{"compound": "bilayer of PtSSe (S-Pt-Se from the bottom) on SnS₂ in AbC BaC stacking", "system": "sites labeled bottom to top, uppercase for anions and lowercase for cations, strained to the same lattice parameter", "method": "DFT (LDA)", "remark": "not checked against measurements", "total energy relative to the AbC AcB stacking [meV per unit cell]": -10.47, "interlayer gap Δz between the interfacial atomic planes [angstrom]": 2.598, "potential step (top vacuum minus bottom vacuum) [mV]": 385.9, "interlayer C-mode frequency (rigid-layer approximation) [cm^-1]": 24.6, "interlayer breathing mode of rigid layers [cm^-1]": 31.9}
{"compound": "midpoint configuration between AbC AcB and AbC BaC in antiparallel-stacked bilayer MgBr₂", "system": "bottom-up stacking notation, uppercase anions", "method": "optB86b-vdW", "remark": "not checked against measurements; sensitive to the choice of valence shells", "total energy relative to the AbC AcB stacking [meV per unit cell]": 11.17, "interlayer gap Δz between the interfacial atomic planes [angstrom]": 3.362}